formula & symmetry & theory & result \\
\hline
rhombohedral ordered Mg$_{0.5}$Zn$_{0.5}$Se$_{0.5}$S$_{0.5}$ & R3m, No. 160 & r²SCAN with spin–orbit coupling & split-off energy Δ$_{so}$ 0.29 eV; valence-band spin-splitting energy 0.00 meV; conduction-electron spin splitting 0.00 meV; conduction band spin splitting parameter α$_{c}$ 0.05 eV Å \\
Y3Co2Ga9 & Immm & DFT (r2SCAN) & bulk modulus B 96 GPa \\
monoclinic OsHo$_{2}$Ge$_{2}$ & C2/m, No. 12 & DFT (r2SCAN) & shear modulus μ 63.0 GPa; tensile modulus 159 GPa; ν 0.27; theoretical density 10.9 g/cc; inverse volume compressibility 113 GPa; universal elastic anisotropy index 0.17 \\
MgGa2Te2Se2 & P1 & r²SCAN+rVV10 & enthalpy of formation -0.73 eV/atom \\